{"formula": "rutile stannic oxide", "sg": "P42/mnm", "case": "Ba(Sn) center", "xc": "HSE", "shortest Ba–O bond length, q = +2 [angstrom]": 2.30, "Ba off-site displacement, q = +2 [angstrom]": 0.72, "shortest Ba–O bond length, q = 0 [angstrom]": 2.37, "Ba off-site displacement, q = 0 [angstrom]": 0.46, "shortest Ba–O bond length, q = -1 [angstrom]": 2.34, "Ba off-site displacement, q = -1 [angstrom]": 0.49}